hybrid DFT (HSE06) run on perovskite lanthanum scandate, (100) surface plane, top layer 2 O, then LaO, from the bulk band edges finished: conduction band minimum below the vacuum level = 1.0 eV
hybrid DFT (HSE06) run on germanium diselenide (Fdd2), (010) surface plane, top layer Se, then Se and Ge, from the bulk band edges finished: conduction band minimum below the vacuum level = 3.9 eV
r²SCAN+U run on Ba3CoSb2O9 (P6_3/mmc), (0001) surface plane, top layer a half layer of Co, then BaO3, from the bulk band edges finished: conduction band minimum below the vacuum level = 2.0 eV
hybrid DFT (HSE06) run on Sr5Ge2N6 (C2/c), (001) surface plane, top layer Sr, then N, from the bulk band edges finished: conduction band minimum below the vacuum level = 0.1 eV